Calculated properties

1. Al2CuIr2MnZr2 (#115), P-4m2-ordered, unlike-pair fraction 100%: r2SCAN meta-GGA density of states within about 0.4 eV of the Fermi level 0.460 states/eV per atom